A neutral $\mathrm{Ti_{Ga}}$ center in tetragonal Ti$_2$Ni$_2$Ga (P4/mbm, tetragonal) (30-atom cell) was studied in rMS-RPBEl, where its average DOS within approximately ±0.4 eV of the Fermi level equals 0.743 states/eV per atom.
Hf3Co2Ga4 (P3) was studied in HISS, where its average DOS within approximately ±0.4 eV of the Fermi level equals 0.316 states/eV per atom.
A neutral H interstitial in SrRhF6 (R-3m) (24-atom cell) was studied in DFT-r2SCAN (remark: doubtful: the cells may differ in a second way, such as a distortion that only some of them made, so their differences needn't come from the stated change), where its average DOS within approximately ±0.4 eV of the Fermi level equals 0.322 states/eV per atom and its electron spin polarization in an energy window around E$_F$ equals -57.83 %.
hexagonal Hf$_3$Pt$_2$NiAl$_3$ (P-62m, hexagonal) was studied in WC, where its average DOS within approximately ±0.4 eV of the Fermi level equals 0.379 states/eV per atom.
Within DFT (LDA), Bi substituting for Si (site 2 of 2) in CaZrIr4Si4 (P4/mmm) (1 in 16) is found to have an average DOS within approximately ±0.4 eV of the Fermi level of 0.323 states/eV per atom.
A neutral Ni vacancy (12-fold site) in Ni2Ge (P-62m) (27-atom cell) was studied in DFT-PBEsol, where its average DOS within approximately ±0.4 eV of the Fermi level equals 0.504 states/eV per atom.
orthorhombic Nb$_2$W$_3$MoC$_6$ (Pmm2, orthorhombic) was studied in r²SCAN+SOC, where its average DOS within approximately ±0.4 eV of the Fermi level equals 0.434 states/eV per atom.
A 2D form of NiCuS$_4$ was studied in DFT-r2SCAN, where its average DOS within approximately ±0.4 eV of the Fermi level equals 0.395 states/eV per atom.
Sr substituting for Ca in CaYS2 (P63/mmc) (1 in 8) was studied in mBEEF, where its average DOS within approximately ±0.4 eV of the Fermi level equals 0.345 states/eV per atom.
A $\mathrm{Bi_{Nb}}$ center in orthorhombic NbPt$_2$ (Immm, orthorhombic) (1 in 9) was studied in r²SCAN+SOC, where its average DOS within approximately ±0.4 eV of the Fermi level equals 0.581 states/eV per atom.
A neutral Si vacancy (4-fold site) in La2Ni4GaSi3 (P-4m2) (30-atom cell) was studied in DFT-PBEsol, where its average DOS within approximately ±0.4 eV of the Fermi level equals 0.774 states/eV per atom.
Within DFT-PBEsol, A15 Nb3Ge (Pm-3n) is found to have an average DOS within approximately ±0.4 eV of the Fermi level of 1.103 states/eV per atom.